r2SCAN+rVV10 predicts that Ni3 Rh1 (Pm-3m) has a density of states within about 0.2 eV of the Fermi energy of 1.183 states/eV per atom, a mean Fermi velocity ⟨vF⟩ of 3.115 10⁵ m/s, a spin polarization P close to the Fermi level of -68.24 % and a maximum site-projected spin moment of 0.931 μB.